With TASK, we obtain for C_O-F complex near the a-SiO2/a-InGaZnO4 interface (4.0 Å into the amorphous InGaZnO4 from interface 1) (remark: one site in one model; shallow levels aren't counted; includes a wider rearrangement of the stack) a thermodynamically stable charge state with E_F at the valence band maximum of amorphous InGaZnO4 of 5 e and a stable defect charge for the Fermi level at the bottom of the conduction band of amorphous InGaZnO4 of 3 e.

Calculations on In on Hf's site near the interface of amorphous HfO2 on amorphous InGaZnO4 (1.5 Å into the amorphous HfO2 from interface 1, at a site bonded to 6 O) with HSE06 hybrid DFT (remark: one site in one model; shallow levels aren't counted; includes a wider rearrangement of the stack) yield a thermodynamically stable charge state with E_F at the valence band maximum of amorphous InGaZnO4 of 1 e and a stable defect charge for the Fermi level at the bottom of the conduction band of amorphous InGaZnO4 of -1 e.

With HISS, we obtain for Al on Ga's site near the interface of amorphous Al2O3 on amorphous InGaZnO4 (2.2 Å into the amorphous InGaZnO4 from interface 1, at a site bonded to 5 O) (remark: one site in one model; shallow levels aren't counted; includes a wider rearrangement of the stack) a thermodynamically stable charge state with E_F at the valence band maximum of amorphous InGaZnO4 of 2 e and a stable defect charge for the Fermi level at the bottom of the conduction band of amorphous InGaZnO4 of 0.00 e.